First-principles data

Calculations on VTiBr$_{6}$ (space group P4$_{2}$/m, no. 84) with r2SCAN+U+rVV10 yield a maximum spin polarization of the current over all directions of 0.0 %, a largest altermagnetic splitting between spin-up and spin-down bands of 0.00 eV, a mean altermagnetic band splitting of 0.000 eV and an altermagnetic (AM) stabilisation energy ΔE = min(E$_{non}$-AM) − min(E$_{AM}$) of -13.2 meV per magnetic atom. Calculations on RbFe2TaS4 (space group Cm) with r2SCAN+rVV10 yield a maximum spin polarization of the current over all directions of 0.0 %, a largest altermagnetic splitting between spin-up and spin-down bands of 0.00 eV, a mean altermagnetic band splitting of 0.000 eV and an altermagnetic (AM) stabilisation energy ΔE = min(E$_{non}$-AM) − min(E$_{AM}$) of -4.7 meV per magnetic atom. With r2SCAN, we obtain for CuO (space group P42/m) a maximum spin polarization of the current over all directions of 0.0 %, a largest altermagnetic splitting between spin-up and spin-down bands of 0.00 eV and a mean altermagnetic band splitting of 0.000 eV. With r2SCAN+U, we obtain for lithium hypomanganate (space group Pmn2$_{1}$, no. 31) a maximum spin polarization of the current over all directions of 0.0 %, a largest altermagnetic splitting between spin-up and spin-down bands of 0.00 eV, a mean altermagnetic band splitting of 0.000 eV and an altermagnetic (AM) stabilisation energy ΔE = min(E$_{non}$-AM) − min(E$_{AM}$) of -1.3 meV per magnetic atom. Calculations on U$_{3}$NiO$_{10}$ (space group P$\bar{1}$, no. 2) with r2SCAN+U yield a maximum spin polarization of the current over all directions of 0.0 %, a largest altermagnetic splitting between spin-up and spin-down bands of 0.00 eV and a mean altermagnetic band splitting of 0.000 eV. Calculations on KMnFeF7 (space group Imma) with r2SCAN+U yield a maximum spin polarization of the current over all directions of 0.0 %, a largest altermagnetic splitting between spin-up and spin-down bands of 0.00 eV, a mean altermagnetic band splitting of 0.000 eV and an altermagnetic (AM) stabilisation energy ΔE = min(E$_{non}$-AM) − min(E$_{AM}$) of -6.2 meV per magnetic atom. Calculations on Fe2(OH)3Cl (space group R-3m) with r2SCAN yield a maximum spin polarization of the current over all directions of 0.0 %, a largest altermagnetic splitting between spin-up and spin-down bands of 0.00 eV and a mean altermagnetic band splitting of 0.000 eV. With r2SCAN+U, we obtain for Fe(SO4)F (space group C2/c) a maximum spin polarization of the current over all directions of 0.0 %, a largest altermagnetic splitting between spin-up and spin-down bands of 0.00 eV, a mean altermagnetic band splitting of 0.000 eV and an altermagnetic (AM) stabilisation energy ΔE = min(E$_{non}$-AM) − min(E$_{AM}$) of -2.0 meV per magnetic atom. With r2SCAN, we obtain for orthorhombic perovskite CrCaO$_{3}$ a maximum spin polarization of the current over all directions of 0.0 %, a largest altermagnetic splitting between spin-up and spin-down bands of 0.00 eV, a mean altermagnetic band splitting of 0.000 eV and an altermagnetic (AM) stabilisation energy ΔE = min(E$_{non}$-AM) − min(E$_{AM}$) of -0.9 meV per magnetic atom. Calculations on CrVO4-type VPO4 (space group Cmcm) with r2SCAN yield a maximum spin polarization of the current over all directions of 0.0 %, a largest altermagnetic splitting between spin-up and spin-down bands of 0.00 eV, a mean altermagnetic band splitting of 0.000 eV and an altermagnetic (AM) stabilisation energy ΔE = min(E$_{non}$-AM) − min(E$_{AM}$) of -3.9 meV per magnetic atom. With r2SCAN+U, we obtain for NiLiF$_{4}$ (space group I4$_{1}$md, no. 109) a maximum spin polarization of the current over all directions of 0.0 %, a largest altermagnetic splitting between spin-up and spin-down bands of 0.00 eV, a mean altermagnetic band splitting of 0.000 eV and an altermagnetic (AM) stabilisation energy ΔE = min(E$_{non}$-AM) − min(E$_{AM}$) of -21.1 meV per magnetic atom. Calculations on molybdenum(III) fluoride (space group Fd$\bar{3}$m, no. 227) with r2SCAN+U yield a maximum spin polarization of the current over all directions of 0.0 %, a largest altermagnetic splitting between spin-up and spin-down bands of 0.00 eV, a mean altermagnetic band splitting of 0.000 eV and an altermagnetic (AM) stabilisation energy ΔE = min(E$_{non}$-AM) − min(E$_{AM}$) of 0.0 meV per magnetic atom. With r2SCAN+U, we obtain for FeMnY$_{2}$O$_{6}$ (space group P31m, no. 157) a maximum spin polarization of the current over all directions of 0.0 %, a largest altermagnetic splitting between spin-up and spin-down bands of 0.00 eV and a mean altermagnetic band splitting of 0.000 eV. With r2SCAN, we obtain for VPO$_{5}$H (space group C2/c, no. 15) a maximum spin polarization of the current over all directions of 0.0 %, a largest altermagnetic splitting between spin-up and spin-down bands of 0.00 eV, a mean altermagnetic band splitting of 0.000 eV and an altermagnetic (AM) stabilisation energy ΔE = min(E$_{non}$-AM) − min(E$_{AM}$) of -3.1 meV per magnetic atom. With r2SCAN, we obtain for MgFeO$_{5}$As (space group C2/c, no. 15) a maximum spin polarization of the current over all directions of 0.0 %, a largest altermagnetic splitting between spin-up and spin-down bands of 0.00 eV, a mean altermagnetic band splitting of 0.000 eV and an altermagnetic (AM) stabilisation energy ΔE = min(E$_{non}$-AM) − min(E$_{AM}$) of -6.0 meV per magnetic atom. With r2SCAN+U, we obtain for PtNiNd$_{2}$O$_{6}$ (space group P2$_{1}$/c, no. 14) a maximum spin polarization of the current over all directions of 0.0 %, a largest altermagnetic splitting between spin-up and spin-down bands of 0.00 eV, a mean altermagnetic band splitting of 0.000 eV and an altermagnetic (AM) stabilisation energy ΔE = min(E$_{non}$-AM) − min(E$_{AM}$) of -4.4 meV per magnetic atom.